Computed values

r2SCAN+rVV10 gives the etch step (*N)SiF3 + H2O(g) → *NH + SiF3(OH)(g) (H2O breaking the last Si-N back bond; once the site has reacted with 2 HF; the site also has a dative bond) on β-phase Si3N4(0001) with mixed surface termination, 6.0 NH2 plus 6.0 NH per nm² (A = 1.50 nm² per surface cell) (remark: not checked against measurements; the reference surface relaxed to a lower form) an adsorption energy before reaction (negative if bound) of -0.59 eV, a reaction energy (from the separated reactants to the separated products) of -0.21 eV, a reaction energy (from the separated reactants to the adsorbed products, before desorption) of -1.06 eV and a desorption energy of the gaseous product of 0.84 eV.
HSE06 ΔSCF on r2SCAN geometries predicts that an O atom (neighbours Ga at 1.83 Å (which has 4 O), Ga at 1.91 Å (4 O), Zn at 2.02 Å (4 O); 2.09 Å from the defect) at an O vacancy holding one H (charge +1; as H on metal; the missing O was bonded to 1 In, 2 Ga and 1 Zn; nearest metals Ga at 1.8 Å, Ga at 2.1 Å, In at 2.2 Å, Zn at 2.4 Å and Zn at 3.6 Å) in amorphous oxide with a metal composition of In:Ga:Zn = 1:2:1 (remark: not checked against measurements; a learned potential made the glass; without the cell's charged background, about 0.2 eV higher per unit of positive charge) has a core-level O 1s binding-energy shift (relative to its element's mean in the defect-free film) of -0.03 eV.
B2GP-PLYP-D3(BJ)//ωB97X-D3(BJ) gives the gas-phase dissociation Ir(dmae) → Ir + dmae (dmae: 2-dimethylaminoethoxo) (remark: not checked against measurements) a bond dissociation energy at 0 K of 3.65 eV.
harmonic transition-state theory on RPBE//rev-vdW-DF2 predicts that the reaction CH3NH2* → CH3* + NH2* on Mo(111) has a log10 of the forward rate constant in s⁻¹ (200 °C) of -4.6, a log10 of the forward rate constant in s⁻¹ (300 °C) of -1.6, a log10 of the forward rate constant in s⁻¹ (400 °C) of 0.6, a log10 of the backward rate constant in s⁻¹ (300 °C, per site at unit coverages) of -8.6 and a log10 of the reaction probability per collision from the gas (300 °C) of -11.8.
r2SCAN+rVV10 predicts that the reaction HfCl4 → HfCl3* + Cl* at a full inhibitor layer of bis(dimethylamino)dimethylsilane (bound by SiMe2(NMe2)2 + H* → SiC4H12N* + C2H7N; 1.7 per nm²), less one molecule per cell, on a-HfO2 with an OH site density of 6.7 sites/nm² (slab cell with a surface area of 1.19 nm²) (remark: not checked against measurements; one patch of a glass that a learned potential made) has a transition-state energy (relative to the separated reactants) of -1.88 eV, an activation barrier (from the adsorbed state) of 0.27 eV, a shift of the transition-state energy by the inhibitor (inhibited less uninhibited surface, each at its best site) of 0.39 eV and a reaction energy (from the separated reactants to the adsorbed products) of -2.23 eV.
HSE06 on r2SCAN geometries predicts that an O atom (bonded to 2 In and 1 Ga; to 3 In and 1 Ga without the defect; 1.49 Å from the defect) at interstitial H (charge -1; as a hydroxyl; nearest metals Ga at 2.4 Å, In at 2.5 Å, Ga at 2.6 Å, In at 2.6 Å and In at 2.7 Å) in In-Ga-O in the amorphous phase (In:Ga at. ratio 2:1) (remark: such values missed their lab check; a learned potential made the glass; metals trap two of the electrons, and in HSE06 such forms are almost never as stable as charge +1) has a quadrupole coupling C_Q of ¹⁷O of 3.33 MHz.
DFT-r2SCAN gives Cl substituting for Mo at the coincidence interface of tetragonal MoSi2(110) with N-terminated wurtzite AlN(000-1) (one solute atom per 0.71 nm², matched at 4:9 surface cells, rotated by 0.1°, AlN strained by -2.8% and -3.1%) (remark: this method missed its lab check; an idealized interface, with no sites tried inside the AlN; the conductor would break within itself first; the fracture surfaces are metastable) a Rice-Wang change in the work of separation per solute atom (negative if embrittling) (solute on the MoSi2 fracture surface) of -5.69 eV and a change in the work of separation per area (solute on the MoSi2 fracture surface) of -1.29 J/m².
r2SCAN with HSE06 band edges gives gallium on the boron site in zinc blende BP (space group F-43m, #216) an only stable charge of 0.00 e.
optB88-vdW//rev-vdW-DF2 predicts that IrSi(111) (space group Pnma, #62) (outer planes as cut: Si/Ir/Si2/Ir at depths of 0.0/0.2/0.3/0.5 Å, axes: 5.6 × 3.3 × 6.3 Å) (remark: not checked against measurements) has a surface energy (at mid-range chemical potentials) of 1.73 J/m².
rev-vdW-DF2 predicts that IrCl on Si-precovered Ir(111) (16.5 Si/nm²) (lateral cell area: 1.03 nm²) (remark: the surface itself rearranges; the layer rearranges into a lower form than its reference; an adsorbed state may be short-lived; the layer is metastable) has a shortest bond from adsorbate Ir to surface Si of 2.27 Å, a shortest bond from adsorbate Ir to surface Ir of 3.06 Å and a Ir-Cl bond length within the adsorbate of 2.25 Å.
scalar-relativistic r2SCAN predicts that an isolated He⁰–As⁰ atom pair (lowest electronic state found, positive when As carries the partial positive charge) has a dipole moment (0.07 Å apart) of -0.57 D, a dipole moment (0.1 Å apart) of -0.44 D, a dipole moment (0.125 Å apart) of -0.35 D, a dipole moment (0.15 Å apart) of -0.34 D, a dipole moment (0.2 Å apart) of -0.44 D and a dipole moment (0.25 Å apart) of -0.57 D.
ωB97M(2)//PBE0-D3(BJ) predicts that the gas-phase reaction [BH2I]2 → 2 BH2I (remark: not checked against measurements) has a dissociation enthalpy at 298 K of 105.8 kJ/mol.
ωB97M-V with measured sublimation enthalpies gives the reaction Rh(CH2CHCH2)3(g) + 3/2 CH3OH(g) → Rh(s) + 3/2 HCHO(g) + 9/2 C2H2(g) + 9/2 H2(g) (remark: this method missed its lab check) a reaction enthalpy at 298 K of 9.56 eV.
DD-PBE0 predicts that N on O's site in amorphous InGaZnO4 (cooled at 3 K/ps) (at an O site originally bonded to Ga at 1.82 Å, Zn at 1.91 Å, In at 2.07 Å) (remark: a learned potential made the glass; not checked against measurements, and a related check on crystals missed; one site in one model) has a reaction energy of filling the O vacancy (negative if favourable) (from ½N2, charge 0 when empty and -1 when filled, Fermi level at the conduction band minimum) of -0.11 eV and a reaction energy of filling the O vacancy (negative if favourable) (from ½N2, charge +2 when empty and -1 when filled, Fermi level at the conduction band minimum) of -2.55 eV.
B2GP-PLYP-D3(BJ)//ωB97X-D3(BJ) gives gaseous TaO2 (name: tantalum dioxide) (remark: not checked against measurements) a vertical ionization energy of 8.56 eV, an adiabatic ionization energy of 8.56 eV, a vertical electron affinity of 2.09 eV, an adiabatic electron affinity of 2.15 eV and an anion vertical detachment energy of 2.18 eV.
RPBE//rev-vdW-DF2 predicts that the reaction CO* → C* + O* on Si-terminated CoSi2(111) precovered with 3.6 CO per nm² (lateral cell area: 1.12 nm²) has an activation barrier from the adsorbed reactant of 2.42 eV, a reverse activation barrier from the separately adsorbed products of 0.49 eV, an energy of the transition state relative to the gas-phase reactant of 1.88 eV and an energy of the transition state less that on the clean surface, both relative to the gas of 0.50 eV.
DFT-PBEsol gives h-AlN (layers fixed flat) with 41.7% Sc on the cation sublattice in fully substituted c-axis columns (Al28Sc20N48 supercell, zero stress) (remark: the same calculation in HSE06 missed its lab check) a calculated band gap (counting any defect levels) of 1.11 eV.
rev-vdW-DF2 predicts that H2O adsorbed on Cu(111) (remark: this method missed its lab check) has an adsorption energy (negative if bound) of -0.31 eV.
DFT-r2SCAN gives the oxygen–oxygen complex (O(i)–O(i)) in ordered Hf0.5Zr0.5O2 (space group Pc, #7) (polar orthorhombic, layer-by-layer Hf/Zr ordering on (001), defect charge 0, O site (nearest neighbors: 2 Zr at 2.04–2.16 Å, 1 Hf at 2.13 Å)) (remark: such values missed their lab check, which had only other elements) an initial-state Zr 3d binding-energy shift from the perfect crystal (one atom 1.6 Å from the defect's centre) of -0.13 eV, an initial-state Zr 3d binding-energy shift from the perfect crystal (one atom 2.7 Å from the defect's centre) of -0.01 eV and an initial-state Zr 3d binding-energy shift from the perfect crystal (one atom 3.5 Å from the defect's centre) of -0.07 eV.
a collision-limit estimate on CCSD(T)//PBE0-D3(BJ) predicts that the gas-phase reaction MoF(OH)4 → Mo(OH)4 + F (remark: not checked against measurements) has a log10 of an upper bound on the high-pressure rate constant in s⁻¹ (200 °C) of -31.3, a log10 of an upper bound on the high-pressure rate constant in s⁻¹ (300 °C) of -22.7 and a log10 of an upper bound on the high-pressure rate constant in s⁻¹ (400 °C) of -16.7.
r2SCAN+rVV10//rev-vdW-DF2 predicts that β-Nb3Br8 (remark: open d shells are described poorly without a U; only collinear orders in a small cell were searched) has a net magnetic moment per formula unit of 0.00 μB and a largest atomic moment of 0.22 μB.
scalar-relativistic r2SCAN gives an isolated He⁰–Hg⁰ atom pair (lowest electronic state found, head-on collision, vs. center-of-mass energy) (remark: not checked against measurements) a distance of closest approach (at 1000 eV) of 0.3083 Å and a distance of closest approach (at 3000 eV) of 0.1874 Å.
ωB97M-V//ωB97X-D3(BJ) gives the gas-phase ion-pair formation e⁻ + SiF3(NMe2) → SiF3⁻ + NMe2⁺ + e⁻ (remark: not checked against measurements; a ground state's spin is unsure; the ion is taken intact, though it has a lower isomer) a thermochemical threshold energy at 0 K of 10.85 eV.
r2SCAN-D4/SMD//B3LYP-D4 with 12 explicit outer waters predicts that the ligand-exchange equilibrium [Zr(OH)2(H2O)6]²⁺ + C2H8O7P2 ⇌ [Zr(C2H6O7P2)(H2O)6]²⁺ + 2 H2O in water (ligand, in any protonation state: 1-hydroxyethane-1,1-diphosphonate) (remark: not checked against measurements, and ωB97M-V/SMD's mean absolute error on binding constants is 1.8 log units) has a log10 of the equilibrium constant at 25 °C of 4.9.